First-principles data

| Compound | Space group | Case | Theory | Remark | Result |
|---|---|---|---|---|---|
| C4Cl6Ge2O4Ru | #14 | under 1 GPa pressure | rVV10 | doubtful | hole mass (harmonic mean over directions) 3.710 m_e |
| Pt2Cu7 | #162 | - | r2SCAN+rVV10 | - | volume 12 Å³/atom |
| ordered Ta4CoAl0.5Ga0.5 | #89 | - | HISS | - | volume 16 Å³/atom |
| In7PN4Sb2 | #160 | - | DFT-PBEsol | - | density 6.474 g/cm³; mean distance to the nearest neighbour 2.361 Å; lattice constant a 3.598 Å; lattice constant c 77.85 Å; mean distance from the N site to its 4 nearest neighbours 2.181 Å |
| ordered Hf0.5Zr0.5CoPdZn | #115 | - | DFT-PBEsol | - | density 10.45 g/cm³; mean distance to the nearest neighbour 2.662 Å; lattice constant a 4.445 Å; lattice constant c 5.880 Å; mean distance from the Pd site to its 8 nearest neighbours 2.665 Å |
| Ge2Bi2S5 | #164 | +2.4% biaxial strain parallel to (0001), zero out-of-plane strain | r2SCAN+rVV10 | - | onset of strong absorption (10 per μm) 1.604 eV; reflectance at 589 nm 48.96 %; refractive index at 589 nm 5.024; extinction coefficient at 589 nm 1.756; refractive index at 193 nm 0.829; extinction coefficient at 193 nm 1.681 |
| FeCo5Cd2 | #139 | - | BEEF-vdW | - | density of states within about 0.2 eV of the Fermi level 0.956 states/eV per atom; spin polarisation near the Fermi level -60.82 %; largest spin moment on one atom 2.710 μB |
| CsBiH | #12 | - | DFT-PBEsol | without LO-TO splitting | highest zone-center phonon 1559 cm-1 |
| ordered Cd0.2Hg0.6Mg0.2Se | #20 | - | hybrid DFT (HSE06) | - | energy relative to the Imm2 order 0.597 meV/atom |
| NpPt2Ge2 | #139 | - | DFT (r2SCAN) | not the ground state; doubtful: it relaxed to a cell whose proportions differ from the given one's by over 8% | volume 19 Å³/atom |
| MgMnRhPt | #216 | - | DFT (r2SCAN) | - | volume 15 Å³/atom |
| Rh5Cu3 | #65 | - | MACE-MPA-0 (machine-learned potential) | - | shear modulus (Hill average) 77.37 GPa; Young's modulus (Hill average) 204.7 GPa; Poisson's ratio (Hill average) 0.323; longitudinal speed of sound in a polycrystal 5.225 km/s; transverse speed of sound in a polycrystal 2.671 km/s; elastic Debye temperature 374.2 K |